formula	system	method	remark	Arrhenius activation energy at 250 °C, relative to the adsorbed state [eV]	log10(A / s⁻¹) for the reaction from the adsorbed state at 250 °C	log10 of the forward rate constant from the adsorbed state (s⁻¹) at 250 °C	log10 of the backward rate constant (s⁻¹) at 250 °C	log10 of forward reaction events per site per second at 250 °C, disregarding the reverse reaction
amorphous Ta2O5 with 4.7 OH per nm²	reaction O-H* + Ru(dmbd)(CO)3 → O-Ru(CO)3(dmbd·H)* (Ru(dmbd)(CO)3 = tricarbonyl(2,3-dimethylbutadiene)ruthenium), 1.27 nm² cell, gas at 10 Pa	transition-state theory on r2SCAN+rVV10	this method missed its lab check on sticking probabilities; a lower path may exist; one patch of a glass that a learned potential made; the slab has a lower form	0.81	11.9	4.1	4.7	0.2